When triclinic AgZnPSO3 (space group No. 1) is calculated with LDA (remark: doubtful: it includes the strain energy of another functional's geometry), the AgZnPO4–AgZnPS4 mixing energy (I-4 endmembers as reference) is -15.70 meV/atom.
When AgZnPS3O (space group P1) is calculated with LDA (remark: doubtful: it includes the strain energy of another functional's geometry), the AgZnPO4–AgZnPS4 mixing energy (I-4 endmembers as reference) is 23.76 meV/atom.